First-principles data

TaNbWC<sub>3</sub> (I4mm, tetragonal) was studied in PET-OMat-S (machine-learned potential), where its elastic constant C44 equals 130.9 GPa, its Poisson's ratio (Hill average) equals 0.269, its longitudinal speed of sound in a polycrystal equals 6.578 km/s, its transverse speed of sound in a polycrystal equals 3.700 km/s and its elastic Debye temperature equals 550.2 K.
GeSi<sub>2</sub>N<sub>4</sub> (P2<sub>1</sub>/m, monoclinic) (+2% biaxial strain in the (001) plane) was studied in DFT-PBEsol (remark: doubtful: the result may have an error that comes from the set-up or the analysis), where its mean electron effective mass equals 0.45 m_e.
CoAgNi (P3m1, trigonal) was studied in revPBE (remark: doubtful), where its density of states within about 0.4 eV of the Fermi level equals 1.082 states/eV per atom and its largest spin moment on one atom equals 1.779 μB.
Rb<sub>2</sub>Mg<sub>8</sub>YLuSb<sub>8</sub> (C2/m, monoclinic) (-1% biaxial strain in the (001) plane) was studied in PET-OMAD-S (machine-learned potential), where its volume equals 28.5 Å³/atom.
Within DFT-PBE, AgFeP (P-62m, hexagonal) is found to have a net magnetic moment of 0.89 μB/atom.
PbSi6C (P1) was studied in PET-OMat-S (machine-learned potential), where its lowest optical phonon at the zone centre (negative if imaginary) equals 51.48 cm⁻¹.
Within DFT-PBEsol, Al4SnO8 (C2/m) (-0.75% biaxial strain in the (001) plane) is found to have a volume of 10.5 Å³/atom.
TaNb<sub>3</sub>C<sub>4</sub> (C2/m, monoclinic) was studied in DFT-PBEsol, where its volume equals 11.0 Å³/atom.
Within DFT-PBEsol, HfCo<sub>6</sub>Ge<sub>6</sub> (P6/mmm, hexagonal) (-2.4% uniaxial strain along [1-100], other dimensions held) is found to have a theoretical band gap of 0.00 eV.
ZrW3Si4 (Pmm2) (+0.5% uniaxial strain along [010]) was studied in DFT-PBEsol, where its density of states within about 0.2 eV of the Fermi level equals 0.436 states/eV per atom, its energy relative to the unstrained cell equals 0.187 meV/atom and its uniaxial stress, positive in tension equals 0.681 GPa.
Within DFT-PBEsol, SnSi<sub>9</sub> (I-4m2, tetragonal) (-1% uniaxial strain along [001]) (remark: without LO-TO splitting) is found to have a highest zone-center phonon frequency of 493 cm-1.
Ga<sub>3</sub>AlP<sub>4</sub> (Amm2, orthorhombic) (at 1.5 GPa) was studied in DFT-PBEsol, where its volume equals 19.9 Å³/atom.
AuNi (P4/nmm) was studied in DFT-PBEsol, where its density equals 15.48 g/cm³, its mean distance to the nearest neighbour equals 2.514 Å, its lattice constant a equals 2.794 Å, its lattice constant c equals 7.025 Å and its mean distance from the Ni site to its 12 nearest neighbours equals 2.608 Å.
Within DFT-r2SCAN, CdZn3O4 (Cm) (at 12 GPa) is found to have a mean electron effective mass of 0.15 m_e.
Within MACE-MPA-0 (machine-learned potential), SnWO5 (Pm) (at 12 GPa) is found to have a volume of 12.7 Å³/atom.
Within PBE+U, Cu<sub>2</sub>ZnCrO<sub>4</sub> (C222<sub>1</sub>, orthorhombic) is found to have a lattice constant a of 8.068 Å, a lattice constant b of 8.580 Å and a lattice constant c of 6.439 Å.